compound & system & theory & remark & result \\
\hline
reaction Ti(cyclo[CCHCHCHCHCH])* → Ti* + cyclo[CCHCHCHCHCH]* on Si/Ti-terminated C54-TiSi2(131) (axes a < b < c) & - & rev-vdW-DF2 & - & Ti–C distance in the transition state, breaking bond 2.29 Å; TS imaginary mode frequency with a frozen slab (absolute value) 99 cm^-1; q_Bader(ads) at the TS -0.48 e; ZPVE correction to the forward barrier height -0.04 eV \\
reaction TiCpCl3* + H* → TiCl3* + CpH* on Al-terminated γ-TiAl(110) precovered with 6.6 H per nm² & periodic surface cell of 1.37 square nanometres & rev-vdW-DF2 & the layer rearranges into a lower form than its reference & Ti–C distance in the transition state, breaking bond 2.45 Å; C-H bond length in the transition state (forming bond) 1.38 Å; TS imaginary mode frequency with a frozen slab (absolute value) 708 cm^-1; q_Bader(ads) at the TS -1.52 e \\